Computed values

* GaIr₂O₆ (P4̄2₁m, tetragonal), neutral vacant oxygen site, at the O-rich extreme: r2SCAN E_form 2.54 eV
* CaHgO₂ (R3̄m, rhombohedral), neutral vacant oxygen site, at the O-rich extreme: r2SCAN E_form 2.62 eV
* InGeSe (R3̄m, rhombohedral), neutral vacant indium site, at the In-rich extreme: r2SCAN E_form 2.84 eV
* AcGaO3 (Pm-3m), neutral O vacancy, O-rich: r2SCAN E_form 5.64 eV
* ordered Mg₀.₂₅Zn₀.₇₅O (Cm, monoclinic), neutral vacant oxygen site, at the O-rich extreme: HSE06 E_form 4.08 eV
* K2W2O7 (P21/c), neutral W vacancy, W-rich: r2SCAN E_form 12.63 eV
* Ba₃W₂O₉ (R3̄c, rhombohedral), neutral vacant tungsten site, at the W-rich extreme: r2SCAN E_form 12.69 eV
* Co2Al5 (P63/mmc), neutral Co vacancy, Co-rich: r2SCAN E_form 1.23 eV
* ZrCu₄Ag (F4̄3m, cubic), neutral vacant copper site, at the Cu-rich extreme: r2SCAN E_form 1.21 eV
* scheelite-type BaWO4 (I41/a), neutral O vacancy, O-rich: r2SCAN E_form 5.53 eV
* RbNd₂CuS₄ (Cmcm, orthorhombic), neutral vacant sulfur site, at the S-rich extreme: r2SCAN+rVV10 E_form 4.07 eV
* 3R-copper indium oxide, neutral vacant oxygen site, at the O-rich extreme: HSE06 E_form 4.00 eV
* AgCd₂AlTe₄ (I4̄2m, tetragonal), neutral vacant aluminum site, at the Al-rich extreme: r2SCAN+rVV10 E_form 3.43 eV
* Dy₂Ta₃Ge₄ (Pnma, orthorhombic), neutral vacant tantalum site, at the Ta-rich extreme: r2SCAN E_form 2.24 eV
* Na₄Sc₃InSi₈O₂₄ (P2, monoclinic), neutral vacant oxygen site, at the O-rich extreme: r2SCAN E_form 5.22 eV
* Cd₂SiTe₄ (I4̄, tetragonal), neutral vacant tellurium site, at the Te-rich extreme: r2SCAN E_form 2.17 eV